First-principles data

clean (100)-oriented TiN surface, inhibitor layer of 2,2,6,6-tetramethyl-3,5-heptanedione (enol) (bound by Hthd → C11H19O2* + ½ H2), 1.78 nm² cell by rev-vdW-DF2//r²SCAN+rVV10 (remark: r2SCAN+rVV10 missed its lab check on layers' densities and losses) => coverage at saturation, defined by site exhaustion or by further molecules gaining over 1.5 eV less than the first 1.7 molecules per nm²
amorphous TiO2 with 4.1×10¹⁴ OH/cm², inhibitor layer of trimethoxy(propyl)silane (bound by Si(nPr)(OMe)3 + H* → SiC5H13O2* + CH4O), 1.46 nm² cell by r²SCAN+rVV10 (remark: this method missed its lab check on layers' densities and losses; one patch of a glass that a learned potential made; sensitive to the site) => coverage at saturation, defined by site exhaustion or by further molecules gaining over 0.9 eV less than the first 2.0 molecules per nm²
Si0.5Ge0.5(100) with OH on the Si end and H on the Ge end of each dimer, placed on alternate sides of the row, inhibitor layer of (dimethylamino)trimethylsilane (bound by SiMe3(NMe2) + H* → SiC3H9* + C2H7N), 1.22 nm² cell by rev-vdW-DF2//r²SCAN+rVV10 (remark: r2SCAN+rVV10 missed its lab check on layers' densities and losses) => coverage at saturation, defined by site exhaustion or by further molecules gaining over 0.5 eV less than the first 3.3 molecules per nm²
native cobalt oxide, modelled as wurtzite CoO(0001) with 5.7 bridging OH/nm², inhibitor layer of trimethoxy(propyl)silane (bound by Si(nPr)(OMe)3 + H* → SiC5H13O2* + CH4O), 1.40 nm² cell by optB88-vdW//r²SCAN+rVV10 (remark: r2SCAN+rVV10 missed its lab check on layers' densities and losses; this method nearly closes the oxide's gap) => coverage at saturation, defined by site exhaustion or by further molecules gaining over 1.0 eV less than the first 2.8 molecules per nm²
disordered RuO2/Ru(0001) with 3.8 OH nm⁻², a stand-in for ruthenium's native oxide, inhibitor layer of butylphosphonic acid (bound by BuPO3H2 + OH* → PC4H10O3* + H2O), 1.57 nm² cell by r²SCAN+rVV10 (remark: this method missed its lab check on layers' densities and losses; one patch of a glass that a learned potential made; sensitive to the site) => coverage at saturation, defined by site exhaustion or by further molecules gaining over 1.5 eV less than the first 3.8 molecules per nm²
amorphous HfO2 with 6.7×10¹⁴ OH/cm², inhibitor layer of CF3C2H4SH (bound by CF3C2H4SH + OH* → C3H4SF3* + H2O), 1.19 nm² cell by optB88-vdW//r²SCAN+rVV10 (remark: r2SCAN+rVV10 missed its lab check on layers' densities and losses; one patch of a glass that a learned potential made) => coverage at saturation, defined by site exhaustion or by further molecules gaining over 0.5 eV less than the first 3.3 molecules per nm²
pristine amorphous Al2O3, inhibitor layer of (dimethylamino)trimethylsilane (bound by SiMe3(NMe2) → SiC4H12N* + CH3*), 1.11 nm² cell by HSE06-D3(BJ)//r²SCAN+rVV10 (remark: r2SCAN+rVV10 missed its lab check on layers' densities and losses; one more molecule would fit; one patch of a glass that a learned potential made) => coverage at saturation, defined by site exhaustion or by further molecules gaining over 0.6 eV less than the first 0.9 molecules per nm²
Ru(0001)-(1×1)-H with H in fcc sites, inhibitor layer of butanethiol (bound by BuSH → C4H9S* + ½ H2), 1.57 nm² cell by RPBE//r²SCAN+rVV10 (remark: r2SCAN+rVV10 missed its lab check on layers' densities and losses; the full layer is unfavourable at 200 °C and 100 Pa; this layer may not form) => coverage at saturation, defined by site exhaustion or by further molecules gaining over 0.5 eV less than the first 3.8 molecules per nm²
bare (110) face of tungsten, inhibitor layer of pinacolborane (bound by HBpin → BC6H12O2* + ½ H2), 1.48 nm² cell by r²SCAN+rVV10 (remark: this method missed its lab check on layers' densities and losses) => coverage at saturation, defined by site exhaustion or by further molecules gaining over 1.6 eV less than the first 2.7 molecules per nm²
amorphous Ta2O5 with 4.7 OH per nm², inhibitor layer of (dimethylamino)trimethylsilane (bound by SiMe3(NMe2) + H* → SiC3H9* + C2H7N), 1.27 nm² cell by HSE06-D3(BJ)//r²SCAN+rVV10 (remark: r2SCAN+rVV10 missed its lab check on layers' densities and losses; one patch of a glass that a learned potential made; the slab has a lower form) => coverage at saturation, defined by site exhaustion or by further molecules gaining over 0.7 eV less than the first 3.9 molecules per nm²
bare WC(0001), ending in W, inhibitor layer of (dimethylamino)trimethylsilane (bound by SiMe3(NMe2) → SiC4H12N* + CH3*), 0.88 nm² cell by optB88-vdW//r²SCAN+rVV10 (remark: r2SCAN+rVV10 missed its lab check on layers' densities and losses; another form of the layer is likelier; sensitive to the site; this form may be reached only by further steps) => coverage at saturation, defined by site exhaustion or by further molecules gaining over 1.0 eV less than the first 1.1 molecules per nm²
bare TaN(100) (cubic, distorted), inhibitor layer of trimethoxy(propyl)silane (bound by Si(nPr)(OMe)3 → SiC6H15O3* + ½ H2), 1.54 nm² cell by rev-vdW-DF2//r²SCAN+rVV10 (remark: r2SCAN+rVV10 missed its lab check on layers' densities and losses; its electronic state is in doubt) => coverage at saturation, defined by site exhaustion or by further molecules gaining over 1.8 eV less than the first 1.3 molecules per nm²
bare (111) face of copper, inhibitor layer of diethyl disulfide (bound by Et2S2 → 2 C2H5S*), 1.48 nm² cell by r²SCAN+rVV10 (remark: this method missed its lab check on layers' densities and losses) => coverage at saturation, defined by site exhaustion or by further molecules gaining over 1.3 eV less than the first 2.7 molecules per nm²
bare Ir(111), inhibitor layer of (dimethylamino)trimethylsilane (bound by SiMe3(NMe2) → SiC5H14N* + ½ H2), 1.59 nm² cell by optB88-vdW//r²SCAN+rVV10 (remark: r2SCAN+rVV10 missed its lab check on layers' densities and losses) => coverage at saturation, defined by site exhaustion or by further molecules gaining over 0.8 eV less than the first 1.9 molecules per nm²
bare (110) face of molybdenum, inhibitor layer of pinacolborane (bound by HBpin → BC6H12O2* + ½ H2), 1.54 nm² cell by rev-vdW-DF2//r²SCAN+rVV10 (remark: r2SCAN+rVV10 missed its lab check on layers' densities and losses) => coverage at saturation, defined by site exhaustion or by further molecules gaining over 1.5 eV less than the first 2.6 molecules per nm²
bare tetragonal W2N(001), β-Mo2N-type, inhibitor layer of (dimethylamino)trimethylsilane (bound by SiMe3(NMe2) → SiC5H14N* + ½ H2), 1.46 nm² cell by r²SCAN+rVV10 (remark: this method missed its lab check on layers' densities and losses; the slab has a lower form) => coverage at saturation, defined by site exhaustion or by further molecules gaining over 1.3 eV less than the first 2.0 molecules per nm²